the transition state of the gas-phase protolysis Ir(acac)(cod) + HCOOH → Ir(HCOO)(cod) + Hacac, singlet path; Hacac: acetylacetone (enol), acac: acetylacetonate, cod: 1,5-cyclooctadiene | ωB97X-D3(BJ) | Ir-O distance (breaking bond): 2.09 Å | Ir-O Mayer bond order (breaking bond): 0.40 | H-O distance (breaking bond): 1.16 Å | H-O Mayer bond order (breaking bond): 0.60 | Ir-O distance (forming bond): 2.11 Å | Ir-O Mayer bond order (forming bond): 0.34